Q: What does r2SCAN give for Al3GaTi2O10 [Cm]?
A: The direction-averaged hole mass mh (harmonic mean) is 1.136 m_0 and the E_mix (ref. Al2TiO5 and Ga2TiO5, both Cmcm) is 5.052 meV/atom.

Q: What does HSE06 give for a (010) slab of BaFeO5Sr2 [Immm] (5.8 Å thick layer)?
A: The largest atomic spin magnetic moment is 3.190 Bohr magnetons.